DFT-HSE06 gives the (001) surface of Sr3In2P4 in Pnnm (6.4 Å film) a mean distance to the nearest neighbour of 2.702 Å, a distance between the film's outermost nuclei of 4.492 Å and a shortest distance between two atoms of 2.500 Å. DFT-PBEsol predicts that NbCrTe5(010) surface in P21/m (7.6 Å film) has a mean distance to the nearest neighbour of 2.670 Å, a distance between the film's outermost nuclei of 7.057 Å and a shortest distance between two atoms of 2.556 Å.